DFT results

triclinic Al35SbB12N48 [#1]
functional: r²SCAN
calculated energy gap: 2.7 eV